Calculated properties

optB86b-vdW predicts that RuN2 (Pnnm) has a density of states within about 0.4 eV of the Fermi level of 0.530 states/eV per atom.